DFT results

HSE06 gives Ni incorporated on the Ga sublattice in Ga2Te5 (space group I4/m) (1 of 8 replaced) a substitutional energy of 1.53 eV.
HSE06 gives Sb incorporated on the vanadium sublattice (12-fold site) in V3B2 (space group P4/mbm) (1 of 18 replaced) a substitutional energy of 2.97 eV.
PBEsol predicts that HfNi7Mn8 (space group Cmmm) (middle pair) has a total magnetic moment per cell of 62.15 μB and a maximum local spin moment of 3.355 μB.
HSE06 gives YTaGe(100) surface (space group P4/nmm) (slab thickness = 10.0 Å) (remark: doubtful: it includes the strain energy of another functional's geometry) a surface energy per unit area of 1.91 J m⁻².